DFT results

Q: What does LDA (VWN) give for SnNiCuPd (F-43m) (on the lattice of AgCuNiSn)?
A: The density of states within about 0.2 eV of the Fermi level is 0.530 states/eV per atom, the mean Fermi velocity is 6.738 10⁵ m/s and the largest spin moment on one atom is 0.000 μB.

Q: What does LDA give for SnNb3 (Pm-3m)?
A: The density of states within about 0.2 eV of the Fermi level is 0.996 states/eV per atom.

Task: estimate the rev-vdW-DF2 result for CuSnO2 (Cm).
Answer: density of states within about 0.2 eV of the Fermi level 0.303 states/eV per atom

Q: What does LDA give for Cd3Y (Fm-3m) (at 2 GPa)?
A: The density of states within about 0.2 eV of the Fermi level is 0.302 states/eV per atom and the mean Fermi velocity is 8.646 10⁵ m/s.

Q: What does GGA-PBE give for PdS2 (I41/amd)?
A: The density of states within about 0.2 eV of the Fermi level is 0.738 states/eV per atom.

Q: What does vdW-DF-C09 give for VReS2Te2 (P-6m2) (on the lattice of MoReS2Te2)?
A: The density of states within about 0.2 eV of the Fermi level is 0.687 states/eV per atom, the spin polarisation near the Fermi level is -10.95 % and the largest spin moment on one atom is 0.698 μB.

Task: estimate the WC result for MoTaN (P3m1) (on the lattice of HfMoN).
Answer: density of states within about 0.2 eV of the Fermi level 0.665 states/eV per atom and mean Fermi velocity 5.096 10⁵ m/s

Task: estimate the LDA result for RbTiSSe (Pmm2) (on the lattice of KTiSSe).
Answer: density of states within about 0.2 eV of the Fermi level 0.793 states/eV per atom, mean Fermi velocity 1.484 10⁵ m/s, spin polarisation near the Fermi level 54.44 % and largest spin moment on one atom 0.568 μB